Calculated properties

Compound & Symmetry & Functional & Result & measured \\
\hline
Y$_2$InCu$_3$O$_6$ & No. 12 & PBEsol+U & electron effective mass 0.67 m0 & - \\
zinc-blende InP & F-43m & vdW-DF-cx & calculated bandgap energy 0.53 eV & band gap = 1.42 eV (zincblende, direct) \\